[rev-vdW-DF2] Mo(N(CH3)2)4 adsorbed on Si-terminated tetragonal MoSi2(112) (remark: some starts fell apart, so it may be short-lived): nearest-neighbor distance from adsorbate Mo to surface Mo = 2.81 angstrom, minimum adsorbate–surface Mo–Si distance = 2.87 angstrom, r_max(Mo–N), adsorbate-internal bonds = 2.37 angstrom